Calculated properties

Task: estimate the PBEsol result for trigonal YScGaN3 (P3m1) ((0001)-plane biaxial strain: -2.4%) (remark: without LO-TO splitting).
Answer: maximum zone-center phonon frequency (no LO-TO splitting) 640 cm^-1

Task: estimate the SevenNet-l3i5+D3(BJ) (machine-learned potential) result for tetragonal ordered PbZr0.5Ti0.5O3 (P4mm) (ε_biax = -3% in the (001) plane, all other strains zero).
Answer: strain energy Es 25.92 meV per atom and mean in-plane stress σ∥ (positive = tensile) -10.73 GPa

Task: estimate the HSE06 result for 1T-chromium diselenide.
Answer: max. atomic spin moment ms 2.937 μB

Q: What does PBE give for WMo2 (P-3m1) (-1.2% uniaxial strain along [0001])?
A: The DOS near EF (about ±0.2 eV) is 0.556 states/eV per atom and the mean Fermi velocity ⟨vF⟩ is 7.580 10⁵ m/s.